DFT results

[CCSD(T)//PBE0-D3(BJ)] the gas-phase reaction Zr(CF3)(NMe2)3 → Zr(CF3)(NMe2)2 + NMe2 (remark: not checked against measurements; a species has a lower, rearranged form): bond-breaking enthalpy at 298 K = 391.2 kJ mol⁻¹
[ωB97M-V//ωB97X-D3(BJ)] reactant complex of the gas-phase reaction HfCpCl3 + SiH3OSiOSiH3 → Hf(SiCl(OSiH3)2)CpCl2, singlet; second reactant: a molecular model of a twofold Si, which is a silylene; surface modeled: silica (remark: not checked against measurements): enthalpy relative to the separated reactants at 298 K = -57.5 kJ mol⁻¹
[rev-vdW-DF2//r²SCAN+rVV10] amorphous Si3N4 surface with 4.3 NH2 nm⁻² and 4.3 NH nm⁻², reaction N-H* + Ru(C6H6)(chd) → N-Ru(C6H6)(chd·H)* (Ru(C6H6)(chd) = (benzene)(1,3-cyclohexadiene)ruthenium) at a full inhibitor layer of acetylacetone (enol) (bound by Hacac + NH2* → C5H7O2* + NH3; 3.4 per nm²), less one molecule per cell,, in-plane cell area 1.16 nm² (remark: not checked against measurements; a spectator ligand has slipped on or left its metal; an unconfirmed saddle; its edge-sharing tetrahedra may be unusually reactive; one patch of a glass that a learned potential made; the slab has a lower form): apparent activation energy relative to the separated reactants = 2.06 eV, E_TS − E_IS, with the adsorbed state as initial state (IS) = 2.61 eV, inhibitor-induced shift in transition-state energy (inhibited minus uninhibited surface, each at its best site) = 1.11 eV
[PBEsol on rescaled r²SCAN geometries] MoP [P-6m2], free-standing (10-10) nanofilm (thickness 3.08 nm), 22 atomic layers thick, inequivalent surfaces, P termination on top: DOS at E_F = 0.467 states/(eV atom)
[HSE06] sinoite (Si2N2O), (v_Si + v_O) complex, charge -3, spin 1/2, about C1 symmetry, nucleus: Si with 3 N at 1.74 to 1.76 Å, with the most spin (remark: the isotropic part lacks core polarization): smallest-magnitude principal value of the ²⁹Si hyperfine tensor = -1047 MHz, ²⁹Si principal hyperfine coupling constant (intermediate in magnitude) = -1049 MHz, ²⁹Si principal hyperfine coupling constant of largest magnitude = -1235 MHz
[PBE0-D3(BJ)/SMD//B3LYP-D4] HF + SiF2(OSiH3)2 reaction yielding SiF3(OSiH3) + SiH3(OH) in water, 1 mol dm⁻³ in pure water, undissociated forms, no explicit solvent (remark: checked against only a few measurements; the continuum hydrates HF too weakly): reaction free energy at 25 °C = -11.6 kJ mol⁻¹
[r²SCAN + Landauer transport] CsCl-type NiAl bicrystal with Cl-for-Ni substitution at its Σ5 (210)[001] symmetric tilt boundary, number of solute atoms per unit GB area = 5.45 nm⁻² (remark: this method missed its lab check on pure metals' clean boundaries; the solute changed the boundary's structure; may not be converged): increase in resistance-area product over the clean boundary = 1.2 fΩ m², specific resistance = 2.02 fΩ m², average reflection probability R = 67.2 %, Landauer–Büttiker conductance per unit area = 0.3332 ×10¹⁵ S/m²
[r²SCAN+rVV10 on rescaled rev-vdW-DF2 geometries] one W atom in Cu(110) (substitutional site, top surface layer) (remark: the same calculation in rev-vdW-DF2 missed its lab check on pure metals; magnetic, but relaxed without spin): substitution energy E_sub (W on the Cu site, elemental solid reference states) = 3.61 eV, E_segr from a like site at 3.7 Å depth to this site (negative if exothermic) = 1.35 eV
[LDA on r²SCAN+rVV10 geometries] Yb_Al at the 180° (10-10) domain wall in wurtzite AlN, IDB*-type inversion domain wall (zigzag), defect in the 0 charge state, areal defect density 1/93 Å⁻² (remark: not checked against measurements): defect–domain-wall binding energy (positive = attractive) = 0.053 eV, abs(E_domain 1 − E_domain 2) of the defect = 0.000 eV
[ωB97M-V//ωB97X-D3(BJ)] e + Mo(CO)5(PH3) → PH3 + Mo(CO)5+ + 2e (dissociative ionization, gas phase) (remark: not checked against measurements; far from the other functionals): thermodynamic threshold energy at 0 K = 9.22 eV
[ωB97M-V//ωB97X-D3(BJ)] the gas-phase dissociative ionization e⁻ + Ru(allyl)I(CO) → Ru(allyl)(CO) + I⁺ + 2 e⁻ (remark: not checked against measurements; includes a large, rough spin-orbit shift): thermodynamic threshold energy at 0 K = 13.03 eV
[PBE0-D3(BJ)//ωB97X-D3(BJ)] gaseous In(NMe3), name: (trimethylamine)indium (remark: not checked against measurements; more diffuse functions might bind the anion more; the ion is at best metastable): VDE of the anion = 0.13 eV